DFT (r2SCAN) gives Ti2TaO3 [P-62m] an average volume per atom of 10.7 A^3/atom. DFT (r2SCAN) gives the (101) surface of Zn2SiO5 [Imm2] an E_surf of 0.71 J m⁻². DFT (r2SCAN) gives a neutral Ti vacancy (VTi) in O25Ti12 [Cm] a total magnetic moment difference (cell with one vacancy minus perfect cell) of 2 Bohr magnetons. DFT (r2SCAN) gives the (0001) surface of Ni8Al7Sn2 [P-3m1] (no spin) a work function of 4.62 eV. hybrid DFT (HSE06) predicts that Ge8O47TeTi16 [P1] has an average volume per atom of 19.8 A^3/atom. HSE06, as a correction to r2SCAN+rVV10 predicts that the (0001) surface plane of H2Lu2O6Sc2Se [R-3m] has an ionisation energy (IE) of the most stable crystal face calculated with HSE06 of 1.68 eV and an electron affinity χ calculated with HSE06 of -0.74 eV. DFT (r2SCAN) gives Al5Co9Pd2Te2 [I4/mmm] (remark: the magnetic order is undecided) a net spin moment of 0.00 Bohr magnetons per atom. DFT (r2SCAN) gives Au24Ba11CsTh4Zn8 [Cmmm] a formation energy per atom of -0.67 eV/atom.